Compound & Symmetry & System & Theory & Remark & Result \\
\hline
monoclinic HfO2 & P21/c & Mg on Hf's site, charge -1, spin 1/2, about C1 symmetry, nucleus: O with 3 Hf at 2.04 to 2.18 Å, 2.71 Å from the atom with the most spin & PBEsol on HSE06 geometries & this charge is never the stable one & isotropic ¹⁷O hyperfine coupling a -7.39 MHz; axial ¹⁷O hyperfine coupling b (A∥ = a + 2b) -11.5 MHz; net spin on the atom (in its Voronoi cell) 0.073 electrons \\
alpha-quartz SiO2 & P3221 & As on Si's site next to C on Si's site, charge 0, spin 1/2, about C1 symmetry, nucleus: O with 1 C at 1.39 Å and 1 Si at 1.66 Å, 3.94 Å from the atom with the most spin & DD-PBE0 on HSE06 geometries & this charge is never the stable one & isotropic ¹⁷O hyperfine coupling a -4.59 MHz; axial ¹⁷O hyperfine coupling b (A∥ = a + 2b) -5.85 MHz; quadrupole coupling eQVzz/h of ¹⁷O -10.1 MHz; net spin on the atom (in its Voronoi cell) 0.030 electrons \\
α-Al2O3 & R-3c & In_Al, charge +1, spin 1/2, about C1 symmetry, nucleus: O with 3 Al at 1.88 to 1.97 Å and 1 In at 2.16 Å, 2.71 Å from the atom with the most spin & r²SCAN on HSE06 geometries & in a test radical the isotropic part was over 25% off the all-electron value & isotropic ¹⁷O hyperfine coupling a -1.89 MHz; axial ¹⁷O hyperfine coupling b (A∥ = a + 2b) -4.34 MHz \\